compound	space group	case	method	remark	result
lanthanum palladium germanide (LaPdGe2)	Cmcm	-	DFT-PBEsol	-	volume 21 Å³ per atom
Fe-Pt compound Fe3Pt5	P2/m	Fe-site Al (next to 2 Fe and 10 Pt), 1-in-12 replacement	MACE-MPA-0 (machine-learned potential)	-	ΔE_sub -1.7 eV
RbAmCO5	P63/mmc	Zr substituting for Am, 16.7% Zr	hybrid DFT (HSE06)	-	total magnetic moment per cell 19 μB; maximum site-projected spin moment 3.353 μB
sodium vanadium fluoride (NaVF4)	P21/c	(001)-oriented surface, t_film = 11.0 Å	DFT-PBEsol	-	WF 4.0 eV
yttrium orthoscandate	R3	Sc-site Pb (site 2 of 2), 1-in-8 replacement	hybrid DFT (HSE06)	-	unit cell dimension a 5.669 Å; unit cell dimension c 14.74 Å; average distance from the impurity site to the 6 nearest atoms 2.438 Å; relative variation of the volume per atom 0.819 %
monazite-type lanthanum chromate(V)	-	-	PBEsol+DMFT	-	maximum long-time d-shell magnetic moment in the paramagnetic phase 1.043 μB; max. d-shell μ_inst 1.823 μB
copper germanide (Cu5Ge)	C2/m	(100)-oriented surface, t_film = 15.3 Å	hybrid DFT (HSE06)	-	WF 4.0 eV
Nb-Au compound Nb3Au2	I4/mmm	Nb-site Ru (next to 2 Au and 12 Nb), 1-in-15 replacement	rev-vdW-DF2	-	average DOS within approximately ±0.4 eV of the Fermi level 0.651 states/eV per atom
Fe-Co-Ni compound FeCoNi3	I4mm	-	DFT-PBEsol	-	volume 11 Å³ per atom
Zr-Au-Al compound ZrAuAl2	P4/mmm	Al-site Hg, 1-in-16 replacement	r2SCAN+SOC	-	average DOS within approximately ±0.4 eV of the Fermi level 0.384 states/eV per atom
CoSb2-type rhodium diphosphide	-	(100)-oriented surface, t_film = 10.6 Å	rev-vdW-DF2	doubtful: it includes the strain energy of another functional's geometry	specific surface energy 1.4 J/m²
Ti-Ta-Mo compound Ti3TaMo8	Immm	-	SG4	-	ΔEf -0.2 eV per atom
Sc-Zn-Sn compound Sc3Zn4Sn2	P-62m	-	hybrid DFT (HSE06)	-	Debye temperature from elastic constants 369.0 K
La2Sc3	R-3m	-	DFT (r2SCAN)	-	volume 29 Å³ per atom
hafnium zirconium titanium nitride (Hf3Zr3Ti2N8)	Cm	neutral N vacancy defect (next to 4 Hf, 1 Ti and 1 Zr), calculated in a cell of 48 atoms	rev-vdW-DF2	-	average DOS within approximately ±0.4 eV of the Fermi level 0.381 states/eV per atom
Ca3CoIn3Sn2	P-62m	neutral Ca vacancy, 27-atom cell	DFT (r2SCAN)	-	average DOS within approximately ±0.4 eV of the Fermi level 0.549 states/eV per atom
lutetium nickel gallium germanide (Lu3NiGa2Ge3)	P-62m	-	DFT-PBEsol	-	average DOS within approximately ±0.4 eV of the Fermi level 0.450 states/eV per atom
MgCd4Se2Te3	R3m	-	SCAN	doubtful: it includes the strain energy of another functional's geometry	ΔEf -0.7 eV per atom
cesium potassium antimonide (CsKSb3)	Fmmm	neutral K vacancy defect, calculated in a cell of 30 atoms	r2SCANh	-	total magnetic moment per cell 1 μB; maximum site-projected spin moment 0.125 μB
Sc2TiInO	P4/mmm	Sn substituting for Ti, 1 in 6	DFT-PBEsol	-	ΔE_sub 1.3 eV
Mg-Rh-Au-Ag compound Mg4RhAu2Ag	R-3m	Mg-site Cd (next to 3 Ag, 4 Au, 6 Mg and 1 Rh), 1-in-16 replacement	rev-vdW-DF2	doubtful: it includes the strain energy of another functional's geometry	ΔE_sub 0.6 eV
silicon monotelluride	-	isolated sheet	DFT (r2SCAN)	-	calculated largest energy gap near the Fermi level 0.747 eV; calculated highest occupied to lowest unoccupied eigenvalue gap 0.747 eV
WMo2Se2Te4	P-6m2	neutral Mo antisite on the W site, 36-site supercell, all Δμ = 0 relative to the elemental phases	rVV10	-	formation enthalpy -0.5 eV
MgPb4S2Se3	R3m	(11-20)-oriented surface, t_film = 8.3 Å	hybrid DFT (HSE06)	doubtful: the cells may differ in a second way, such as a distortion that only some of them made, so their differences needn't come from the stated change	calculated energy band gap 2.2 eV
AgZn2BO4	I-42m	(100) surface, 9.5 Å film	HLE17	-	ionisation energy 7.8 eV
ordered Ge0.75Si0.25	Pmm2	(010)-oriented surface, 13.0 Å thick hydrogen-passivated film	DFT-PBEsol	-	E_vac − E_CBM 3.9 eV
Pd-Cu-In compound Pd12CuIn3	P4/mmm	Pd-site Ag (site 1 of 5), 1-in-24 replacement	r2SCAN+SOC	-	average DOS within approximately ±0.4 eV of the Fermi level 0.693 states/eV per atom
palladium indium antimonide (Pd6InSb)	P-6m2	neutral N interstitial, 24-site supercell, all Δμ = 0 relative to the elemental phases	MACE-MPA-0 (machine-learned potential)	-	formation enthalpy 2.6 eV
silicon dioxide	P6322	Si-site Cu, 1-in-12 replacement	hybrid DFT (HSE06)	-	ΔE_sub 11.7 eV
TlGeI3	Pnma	-	DFT (LDA)	-	calculated largest energy gap near the Fermi level 1.698 eV; calculated highest occupied to lowest unoccupied eigenvalue gap 1.698 eV
scheelite-type CaMoO4	I41/a	Pd substituting for Mo, 1 in 4	r2SCAN+rVV10	doubtful: it includes the strain energy of another functional's geometry	ΔE_sub 11.4 eV
Sn3Ge8Si	Cm	neutral Sn interstitial, 36-atom cell, from the pure elements	hybrid DFT (HSE06)	doubtful: it includes the strain energy of another functional's geometry	formation enthalpy 3.4 eV